Formula, Case, Theory, Remark, Quadrupole coupling C_Q of ⁶⁷Zn [MHz]
non-crystalline Ga-Zn oxide of metal composition Ga:Zn = 1:2, "Zn atom (bonded to 4 O; 3.75 Å from the defect) at an O vacancy holding one H (charge +1; as H on metal; the missing O was bonded to 1 Ga and 2 Zn; nearest metals Ga at 1.7 Å, Zn at 1.9 Å, Zn at 3.3 Å, Zn at 3.3 Å and Ga at 3.3 Å)", LAK on r²SCAN geometries, such values missed their lab check; a learned potential made the glass, 30.5